crystal	case	theory	remark	¹⁷O C_Q [MHz]
a-InGaZnO4 (low density, 4.75 g/cc)	O atom (bonded to 3 Ga; 2.97 Å from the defect) at an O vacancy holding two H (charge +2; as one H on metal and a hydroxyl; the missing O was bonded to 1 Ga and 2 Zn; nearest metals Ga at 1.8 Å, Zn at 2.5 Å, Zn at 2.8 Å, In at 3.1 Å and Ga at 3.7 Å)	LAK on r2SCAN geometries	such values missed their lab check; a learned potential made the glass	5.03